Computed values

1. thiospinel NiRh2S4: PBEsol formation energy -0.6 eV per atom
2. NbAsSe5 [P2_1/m, #11], two-dimensional structure, 1L: rVV10 formation energy -0.3 eV per atom
3. Zn2AlGa3Se8 [R-3m]: PBEsol formation energy -0.6 eV per atom
4. LiInMn4Rh6 [I4/mmm, #139]: optB88-vdW (remark: doubtful: it includes the strain energy of another functional's geometry) formation energy -0.2 eV per atom
5. TiFe3Al2 [P4/mmm, #123]: OFR2 (remark: doubtful: it includes the strain energy of another functional's geometry) formation energy -0.4 eV per atom
6. Zr2NbRh [P4/mmm, #123]: HSE06 (remark: doubtful: it includes the strain energy of another functional's geometry) formation energy -0.5 eV per atom
7. Cs2SnHg2Te4 [C2/m, #12]: SevenNet-0 (machine-learned potential) formation energy -0.6 eV per atom
8. LiTlCl4 [C2/m, #12], two-dimensional structure, 1L: rVV10 formation energy -1.2 eV per atom